With hybrid DFT (HSE06), we obtain for the In(Zn)–Va(Zn) pair in zinc monoxide (charge 0, spin 1/2, about C1 symmetry, nucleus: Zn with 4 O at 1.92 to 2.01 Å, 2.01 Å from the atom with the most spin) a ⁶⁷Zn electric quadrupole coupling e²qQ/h of 17.3 MHz, an electric field gradient asymmetry parameter of 0.26, an atomic spin population (Voronoi partitioning) of 0.007 electrons, a local s-channel spin population (PAW-sphere projection) of -0.004 electrons, a p contribution to the site's PAW-sphere spin magnetisation of -0.007 electrons and a d contribution to the site's PAW-sphere spin magnetisation of 0.018 electrons. With B2GP-PLYP-D3(BJ)//ωB97X-D3(BJ), we obtain for gaseous pyridazine a vertical ionisation energy (VIE) of 9.07 eV and an AIE of 8.52 eV. Calculations on an ordered monolayer of the phosphonic acid C18H39O3P (R-PO(OH)2 → RPO3* + H2, R = octadecyl) on bare Cu(111) (3.64 molecules per nm², 1 per cell) with optB88-vdW on rev-vdW-DF2 geometries (remark: this kind of calculation missed its lab check; such changes were mostly too negative; noisy by about 0.05 eV) yield a work-function modification Δϕ due to the coating of -0.75 eV. With r²SCAN+rVV10, we obtain for one Co adatom on unsupported graphene with a hexagonal hexavacancy, one whole carbon ring taken out (where it lands, in a periodic sheet of 66 atoms) a φ on the metal-atom side of 4.77 eV. With ωB97M-V//r²SCAN+rVV10, we obtain for the reaction O-[C3H9Si]* + Hf(NMe2)4 → O-Hf(NMe2)3* + [C3H9Si]NMe2 (Hf(NMe2)4 = tetrakis(dimethylamido)hafnium) at a full inhibitor layer of (dimethylamino)trimethylsilane (bound by SiMe3(NMe2) + H* → SiC3H9* + C2H7N; 2.0 per nm²), less one molecule per cell, on β-Si3N4(0001) with 6.0 OH and 6.0 NH per nm² (1.50 nm² cell) (remark: not checked against measurements; an unconfirmed saddle; the slab has a lower form) an apparent activation energy relative to the separated reactants of 1.10 eV and a transition-state energy relative to the adsorbed state of 2.51 eV. Calculations on the reaction Co(Me-amd)* → Co(CH3NC(CH3)NCH2)* + H* on Co/Si-terminated CoSi2(110) (Me-amd: N,N'-dimethylacetamidinate) with optB88-vdW//rev-vdW-DF2 (remark: this method puts whole depositions too far uphill) yield a reaction energy relative to isolated adsorbed species, without coadsorbate interactions of 0.08 eV. Calculations on off-center F on Ru's site in ruthenium aluminide in Pm-3m with PBEsol + defect scattering theory (remark: not checked against measurements) yield a specific residual resistivity (dilute limit) of 9.30 μΩ cm per at.%. With r²SCAN+rVV10, we obtain for t-HfO2 (space group P42/nmc) co-doped with 12.5% Al and 6.25% Ce on cation sites plus 3.12% compensating V_O per O site (stress-free, one quasi-random Hf26Al4Ce2O62 cell) (remark: not checked against measurements; the tetragonal cell is distorted, and is tetragonal only on average) a shortest lattice parameter of the pseudocubic cell of 5.048 angstrom, a second-longest pseudocubic lattice parameter of 5.065 angstrom and a largest pseudocubic lattice parameter of 5.190 angstrom. With ωB97M-V/SMD//B3LYP-D4, we obtain for the acid hydrolysis of the Si-O bond in SiF3-OH by aqueous H3O⁺ (3 further explicit waters, etchant at 1 mol/L, associative path) (remark: this method missed its lab check; probably too high, as the hydronium must stay beside the bond) a Gibbs energy of activation at 25 °C taken as the largest increase from the reactants or any preceding minimum of 70.3 kJ mol⁻¹, a base-10 logarithm of the per-bond Eyring rate in s⁻¹ at 25 °C and an etchant concentration of 1 mol L⁻¹ of 0.5 and a log k_2 (Eyring, per bond, k_2 in M⁻¹ s⁻¹, 25 °C, infinite dilution) of 0.5. With rev-vdW-DF2, we obtain for an ordered monolayer of the phosphonic acid C11H25O4P (R-PO(OH)2 → RPO3H* + ½ H2, R = 11-hydroxyundecyl) on adsorbate-free W(110) surface (remark: not checked against measurements; a small difference, which magnifies errors) a reaction energy ΔE_r per molecule inserted into the monolayer (from 3.54 to 4.04 molecules/nm², negative if downhill) of -3.7 eV and a reaction energy ΔE_r per molecule inserted into the monolayer (from 4.04 to 4.72 molecules/nm², negative if downhill) of -4.7 eV. Calculations on an N atom (in C16H41N4Nb; bonded to H, 2 C and Nb; donating an H bond to O; N-C 1.48 to 1.50 Å, N-Nb 2.29 Å) of reacted Nb(NtBu)(NEt2)3 (turned into C16H41N4Nb (with H2 from the slab, on O)) on α-cristobalite SiO2(101) with 4.9 single silanols per nm² (coverage 0.61 per nm²) with r²SCAN ΔSCF on r²SCAN+rVV10 geometries (remark: its lab check passed, but had no case like this; other products may be lower) yield a N 1s binding energy (referenced to the vacuum level of the adsorbate-free surface, calibrated to one measured line) of 404.75 eV. With HSE06 on r²SCAN geometries, we obtain for an O atom (bonded to 2 Ga; to 2 Ga and 1 Zn without the defect; 2.36 Å from the defect) at an O vacancy holding one H (charge +1; as H on metal; the missing O was bonded to 1 In, 2 Ga and 1 Zn; nearest metals Ga at 1.9 Å, Ga at 2.2 Å, In at 2.3 Å, Zn at 2.5 Å and Ga at 3.0 Å) in low-density a-InGaZnO4 (ρ = 4.75 g/cm³) (remark: such values missed their lab check; a learned potential made the glass) a ¹⁷O C_Q of -5.98 MHz.